First-principles data

InN(0001)-(2×2) with N_ad atoms on an otherwise H-covered surface, reaction Cl* + H* → HCl(g) (recombinative desorption) at an adatom and the nearest rest atom (N-H and In-Cl), cell cross-section 1.30 nm² parallel to the surface / rev-vdW-DF2//r²SCAN+rVV10 (remark: not checked against measurements; a structure isn't fully relaxed) / net reaction energy to the desorbed, separated products 3.86 eV
Al(iPr-amd)I adsorbed on Al/Cu-terminated θ-CuAl2(101), iPr-amd: N,N'-diisopropylacetamidinate / rev-vdW-DF2 (remark: this method missed its lab check) / energy of formation from Al(s), CH$_{4}$(g), NH$_{3}$(g), HI(g) and H$_{2}$(g) 3.21 eV
gas-phase dissociative electron attachment e⁻ + WO2H(OiPr) → WO2(OiPr)⁻ + H / CCSD(T)//ωB97X-D3(BJ) (remark: not checked against measurements; some of this molecule's thresholds have a large triples correction) / 0 K thermochemical limit for the reaction 1.37 eV
ordered Hf$_{0.5}$Zr$_{0.5}$O$_{2}$ in Pc, vacancy–Sc defect pair (Va$_\text{O}$–Sc$_\text{Hf}$), O site, 2 Hf + 1 Zr neighbours at a mean 2.11 Å, net moment 0 μB at charge +1 and 1 μB at charge 0 / HISS (remark: the host also self-traps holes; such values missed their lab check) / emission FWHM at 0 K for hole capture in charge state 0 0.54 eV
trigonal Ta$_{2}$N in P$\bar{3}$1m, V_Ta–B complex, B coordination: 5 Ta + 2 N / r2SCAN / shortest B-Ta interatomic distance 2.16 Å / shortest B-N interatomic distance 2.52 Å / B offset from the closest perfect-lattice Ta position (a vacancy) 1.89 Å
the reaction CH3CH2I* → C2H5* + I* on Mo(110) precovered with 5.3 I per nm², 1.12 nm² cell / rev-vdW-DF2 / d(C–I) at the transition state for the bond being cleaved 2.76 Å / magnitude of the TS imaginary frequency with the slab atoms held fixed 125 cm^-1 / q$_{Bader}$(ads) at the TS -0.31 e / ZPE difference between transition state and initial state -0.09 eV
amorphous indium-zinc oxide (1:2 In:Zn), O atom (bonded to 3 Zn at 1.91 to 2.00 Å), defect-free quenched configuration #4 / r2SCAN (remark: such values missed their lab check; a learned potential made the glass) / nuclear quadrupole coupling constant C_Q of ¹⁷O 1.96 MHz / quadrupole asymmetry parameter η 0.43
elementary step SiH$_{2}$I$_{2}$* → SiH$_{2}$I* + I* on the Si termination of tetragonal WSi$_{2}$(112) at 8.0 nm⁻² Cl precoverage, 1.24 nm² of surface per periodic cell / optB88-vdW//rev-vdW-DF2 (remark: the same calculation in rev-vdW-DF2 missed its lab check on clean surfaces' barriers; the surface itself rearranges; the layer rearranges into a higher form than its reference, and a lower one may exist; the layer has a lower arrangement that the search missed; counts from the reactant's rearranged layer; the top may be too high, as its layer is in a higher form than the reactant's; may include a further rebuilding of the surface; no saddle, and the path may rise further) / proposed-path E$_{max}$ relative to infinitely separated product adsorbates 2.71 eV
hydroxylated α-cristobalite SiO$_{2}$(101) surface (4.9 ≡Si–OH per nm²) with HF added at 2.5 per nm², one impact of a neutral 50 eV Ar atom, impinging along the normal, aimed 0.1 Å from the highest Si, with the line 0.65 Å from an F atom 0.4 Å over the top and 0.10 Å from an Si atom 1.1 Å under the top, surface at 0 K / r²SCAN molecular dynamics (remark: not checked against measurements; the total energy wasn't well conserved; one trajectory, not a mean) / kinetic energy retained by the reflected argon 3.00 eV / percentage of initial kinetic energy retained by the reflected argon 6.0 % / rotational and vibrational kinetic energy of the H2O (loose before the impact) ejected from the front (as it comes clear) 0.02 eV / energy along the normal that the H2O (loose before the impact) ejected from the front lacks to escape 0.11 eV / lateral kinetic energy of the H2O (loose before the impact) ejected from the front (as it comes clear) 0.08 eV
monoclinic ZrO2 in P21/c, Cl on O's site next to Nb on Zr's site, charge 0, spin 1, on the O site with 3 Zr at a mean 2.09 Å, about C1 symmetry, nucleus: O with 3 Zr at 2.15 to 2.24 Å and 1 Nb at 2.24 Å, 2.24 Å from the atom with the most spin / HSE06 / ¹⁷O hyperfine coupling (A$_{xx}$ + A$_{yy}$ + A$_{zz}$)/3 1.18 MHz / anisotropic part b of the ¹⁷O hyperfine interaction (A∥ = a$_{iso}$ + 2b) 1.18 MHz / ¹⁷O quadrupole coupling constant -1.36 MHz / η 0.55 / local spin population from Voronoi analysis 0.046 electrons / p-projected spin magnetization within the atom's PAW sphere 0.005 electrons
amorphous Ga-Zn oxide (Ga:Zn = 1:1), Zn atom (neighbours O at 1.93, 1.95 and 2.06 Å; H at 1.61 Å; nearest metal Zn at 2.58 Å; 1.61 Å from the defect) at an O vacancy holding two H (charge 0; as two H on metals; the missing O was bonded to 2 Ga and 1 Zn; nearest metals Ga at 1.7 Å, Ga at 2.9 Å, Ga at 3.1 Å, Zn at 3.6 Å and Ga at 3.7 Å) / r2SCAN (remark: such values missed their lab check; a learned potential made the glass; includes a lasting rearrangement of the glass) / ⁶⁷Zn quadrupole coupling constant (C_Q) 20.9 MHz / quadrupole asymmetry parameter η 0.41
amorphous indium-gallium oxide (3:1 In:Ga), O atom (bonded to 2 In and 1 Ga; 3.45 Å from the defect) at interstitial H (charge -1; as a hydroxyl; nearest metals Ga at 2.4 Å, In at 2.4 Å, In at 2.5 Å, In at 2.7 Å and In at 3.5 Å) / HSE06 on r²SCAN geometries (remark: such values missed their lab check; a learned potential made the glass; metals trap two of the electrons, and in HSE06 such forms are almost never as stable as charge +1; includes a lasting rearrangement of the glass) / nuclear quadrupole coupling constant C_Q of ¹⁷O 5.50 MHz
amorphous indium gallium zinc oxide with an atomic ratio of In:Ga:Zn = 2:3:1, In atom (bonded to 6 O; to 5 O without the defect; 2.66 Å from the defect) at interstitial H (charge +1; as a hydroxyl; nearest metals Ga at 2.6 Å, In at 2.7 Å, In at 2.7 Å, Zn at 3.2 Å and Ga at 3.2 Å) / r2SCAN (remark: not checked against measurements; a learned potential made the glass; includes a lasting rearrangement of the glass; without the cell's charged background, about 0.2 eV higher per unit of positive charge; with the core hole its sign may differ) / initial-state contribution to the In 1s binding energy shift from the average over In atoms in the defect-free film 0.03 eV / initial-state ΔBE(In 1s) vs. the same atom without the defect 0.04 eV
reaction Al(iPr-amd)I2* → AlI$_{2}$* + iPr-amd* on Al-terminated Ni$_{2}$Al$_{3}$(10$\bar{1}$1), iPr-amd: N,N'-diisopropylacetamidinate / harmonic transition-state theory on RPBE//rev-vdW-DF2 (remark: the barrier may be far too high, as the path may not begin at the reactant's lowest pose; only an estimate, as no saddle converged) / common logarithm of the rate constant of the back reaction in s⁻¹ per site, at 300 °C and unit coverages -4.5 / log10 of the reactive sticking probability at 300 °C -15.7
monoclinic HfO2 in P21/c, Ba on Hf's site next to S on O's site, in its lowest form at each charge / DD-r²SCAN (remark: not checked against measurements) / lowest eigenvalue of the elastic dipole tensor in charge state -2, with the Fermi level at the VBM (positive for lattice expansion) 16.3 eV / elastic dipole P$_{mid}$ (intermediate eigenvalue, positive for outward expansion of the crystal), charge -2, E$_{F}$ = VBM 40.7 eV / highest elastic dipole principal value for the defect with charge -2, Fermi level at the top of the valence band (expansion positive) 51.0 eV
underdense amorphous InGaZnO$_{4}$ of density 5.53 g/cm³, O atom (neighbours Ga at 1.91 Å (which has 5 O), Zn at 1.97 Å (4 O), Zn at 2.13 Å (4 O), In at 2.15 Å (5 O)), pristine structure from quench run 5, 1 eV line broadening, absolute energy scale set by the measured peak of ZnO / r²SCAN with half a core hole (remark: not checked against measurements; a learned potential made the glass) / O K-edge XANES peak height (absolute cross section, peak 1 of 2) 1.27 Mb / cross section at the 2nd of 2 maxima in the O K-edge NEXAFS 1.25 Mb